DFT results

Calculations on the (100) surface of Nd2Rh3Al9 [Cmcm] with PBEsol yield a surface energy of 1.66 J/m2.